DFT results

[hybrid DFT (HSE06)] Zn₂CdS₃ (#156), As_S defect (next to 1 Cd and 3 Zn), 8.33% As (remark: doubtful): cell spin magnetic moment = 0.000 μB, max. atomic spin moment ms = 0.000 μB
[DFT (PBEsol)] ZrZnO₃ (#161), In_Zn defect, 1 in 8 (remark: doubtful: the moment doesn't fit the electron count, so bands are partly filled on this k-mesh): cell spin magnetic moment = 0.894 μB, max. atomic spin moment ms = 0.281 μB
[PBE+D3] Sr2CaO3 (P-3m1), N substituting for O (next to 3 Ca and 3 Sr), under -2.4% of biaxial strain in the (0001) plane ({111} on the underlying cubic axes), 1 in 12 (remark: doubtful): cell spin magnetic moment = 1 μB
[DFT (PBEsol)] GeSi₂O₆ (#5), Bi_Ge defect, 1 in 4: cell spin magnetic moment = 1 μB, max. atomic spin moment ms = 0.147 μB
[DFT (PBEsol)] GaCu₂AlO₄ (#164), Hg_Ga defect, 1 in 4: cell spin magnetic moment = 0.932 μB, max. atomic spin moment ms = 0.114 μB
[DFT (r2SCAN)] YScAl4N6 (Cm), C substituting for N (next to 3 Al and 1 Sc), 1 in 18: cell spin magnetic moment = 1 μB, max. atomic spin moment ms = 0.352 μB
[WC] In2GaAl3N6 (Cm), Hg substituting for Al (site 3 of 3), 16.7% Hg (remark: doubtful): cell spin magnetic moment = 0.065 μB, max. atomic spin moment ms = 0.021 μB
[DFT (PBEsol)] Al₃Tl₃P₃SbAs₂ (#157), Vac_Tl⁰ defect (next to 3 P and 1 Sb), 36-atom cell: cell spin magnetic moment = 1.043 μB, max. atomic spin moment ms = 0.218 μB